First-principles data

Within HSE12s, the (110) Nb4Ta3 surface (I4/mmm) (11.6 Å film) (remark: doubtful) is found to have a density of states within about 0.2 eV of the Fermi level of 1.214 states/eV per atom.
the (110) SbAs2Se6 surface (C2/c) (15.8 Å film) was studied in r²SCAN, where its work function equals 4.97 eV.
Within PET-OMAD-S (machine-learned potential), the (110) Sc4Y surface (I4/mmm) (9.3 Å film) is found to have a surface energy of 1.03 J/m2.
the (001) Sn2Co4YGe4 surface (I-42m) (4.2 Å film) was studied in HSE06, where its density of states within about 0.2 eV of the Fermi level equals 0.467 states/eV per atom.
Within r²SCAN, Sn4ZnAlIn4Mg2 (I222) is found to have a density of states within about 0.4 eV of the Fermi level of 0.335 states/eV per atom and an energy of mixing from MgIn2ZnSn2 and MgIn2AlSn2 in the Ibam structure of 0.565 meV/atom.
Within PBEsol, Cr3Ti2TaP3 (Amm2) is found to have an energy of formation of -0.99 eV/atom.
The (100) surface of AuCu2In4 (C2/m) (3.6 Å film) was studied in LDA, where its work function equals 3.98 eV.
Within r²SCAN+rVV10, Hg substituting for Ga in RuCoGaGe (F-43m) (1 in 8) is found to have a substitution energy of 2.09 eV.
The (10-10) surface of Ba2Mg6Sn3 (P-62m) (7.6 Å film) was studied in HSE06, where its work function equals 3.11 eV.
Within PBEsol+D3, Hg substituting for In in Mg2InPN4 (Pmn21) (1 in 8) is found to have a net spin moment of the cell of 0.960 μB and a largest spin moment on one atom of 0.311 μB.
Within HISS+SOC, the (100) surface of SrCo2N2 (I4/mcm) (12.0 Å film) (remark: doubtful: it includes the strain energy of another functional's geometry) is found to have a surface energy of 1.64 J/m2.
CaYPt4Sn2 (P-6m2) was studied in PET-MAD-S 1.6 (machine-learned potential), where its elastic constant C44 equals 47.38 GPa, its Poisson's ratio (Hill average) equals 0.306, its longitudinal speed of sound in a polycrystal equals 3.768 km/s, its transverse speed of sound in a polycrystal equals 1.990 km/s and its elastic Debye temperature equals 242.2 K.
the (010) SnMgSr surface (Pnma) (7.3 Å film) was studied in mBEEF, where its surface energy equals 0.80 J/m2.
Within r²SCAN, ordered InP0.6Sb0.4 (C2) is found to have a shortest distance between two atoms of 2.569 Å.
An In dopant on a Sn site (site 1 of 3) in ordered Si0.5Ge0.125Sn0.375 (P3m1) (16.7% In) was studied in WC, where its density of states within about 0.4 eV of the Fermi level equals 0.154 states/eV per atom.
Within PBEsol, ordered Sn0.5Si0.5O2 (F-43m) is found to have a volume of 22.4 Å³/atom.
Within PBEsol, the (100) Ni5Pd2Co2 surface (C2/m) (5.1 Å film) is found to have a net moment of 0.94 μB/atom.
MnFrBr3 (P63/mmc) was studied in PBEsol (remark: not the ground state), where its mean electron mass equals 1.38 m_e.
The (100) surface of BaI4 (P-1) (17.2 Å film) was studied in optB88-vdW, where its calculated smallest direct gap equals 1.524 eV.
Within PET-MAD-S 1.6 (machine-learned potential), a neutral La vacancy in CsCl-type TlLa (32-atom cell, La-rich) is found to have a defect formation energy of 1.57 eV.
Within PET-OMat-S (machine-learned potential), AlCu3Ti2 (Cmmm) is found to have a shear modulus (Hill average) of 39.62 GPa, a Young's modulus (Hill average) of 107.2 GPa, a Poisson's ratio (Hill average) of 0.353, a longitudinal speed of sound in a polycrystal of 5.332 km/s, a transverse speed of sound in a polycrystal of 2.540 km/s and an elastic Debye temperature of 351.9 K.
Within r²SCAN, a neutral Cr vacancy in TiTaCr4 (F-43m) (24-atom cell) is found to have a density of states within about 0.4 eV of the Fermi level of 0.767 states/eV per atom.
A Se dopant on a P site in Ru2CeP2 (I4/mmm) (1 in 10) was studied in HSE06, where its density of states within about 0.4 eV of the Fermi level equals 0.379 states/eV per atom.
Zn4CdIn3Ga4 (I4mm) was studied in r²SCAN+D3(BJ)-ATM, where its volume equals 19.0 Å³/atom.